Calculated properties

## Sc<sub>3</sub>Al<sub>2</sub>B<sub>2</sub> (Cmmm)
r²SCAN+rVV10 results
atomic volume: 15.0 Å^3/atom